Compound, Space group, Case, Method, Remark, Mean outward shift of the defect site's first shell of neighbours [Å], Largest shift of a host atom [Å]
K2SnTeO6, No. 146, "V_K^{0} defect (site 2 of 2), simulation box of 40 atoms", r2SCAN, -, 0.005, 0.364
TaRhCoZn, No. 119, "Co_Rh^{0} defect, simulation box of 32 atoms", r2SCAN, -, -0.039, 0.050
Ta3NbMoS10, No. 160, "V_S^{0} defect (site 6 of 10), simulation box of 45 atoms", r²SCAN+D3(BJ), -, 0.218, 0.549
TaNb14Mo, No. 123, "Mo_Nb^{0} defect (site 4 of 5), simulation box of 32 atoms", r2SCAN, -, -0.042, 0.043
La5InTe4, No. 87, "V_Te^{0} defect, simulation box of 30 atoms", r2SCAN, -, -0.030, 0.051
Cs2SrCdCl6, Fm-3m, "neutral Sr vacancy, 40-atom cell", r2SCAN, -, 0.092, 0.124
YZrAs, No. 139, "V_Zr^{0} defect, simulation box of 30 atoms", r2SCAN, -, -0.110, 0.343
InAl5As6, No. 146, "In_Al^{0} defect (site 3 of 3), simulation box of 24 atoms", r2SCAN, -, 0.140, 0.142
Fe3Co4, R3m, "neutral Co vacancy (next to 4 Co and 4 Fe), 28-atom cell", PBEsol, -, -0.082, 0.180
Nb4GaTe6Se2, No. 44, "V_Nb^{0} defect (next to 3 Nb, 1 Se and 5 Te), simulation box of 26 atoms", r2SCAN, -, 0.009, 0.216
Ta2NbMo3, No. 123, "Mo_Nb^{0} defect, simulation box of 24 atoms", r2SCAN, -, -0.020, 0.020
SnGe5Si2, Amm2, "neutral Ge vacancy (site 3 of 4), 32-atom cell", r2SCAN, doubtful: a label or description may not fit the structure that was computed, -0.598, 2.220
Co2Mn3O8, No. 12, "Mn_Co^{0} defect, simulation box of 26 atoms", HSE06, -, 0.039, 0.065
TaMoS3Se, No. 160, "Se_S^{0} defect (site 2 of 3), simulation box of 24 atoms", r²SCAN+D3(BJ), -, 0.075, 0.081
TaPd9Ga2, No. 123, "Pd_Ga^{0} defect, simulation box of 48 atoms", r2SCAN, -, 0.032, 0.053
Zr2Nb2C3, No. 160, "V_C^{0} defect (site 3 of 3), simulation box of 28 atoms", r2SCAN, -, 0.062, 0.093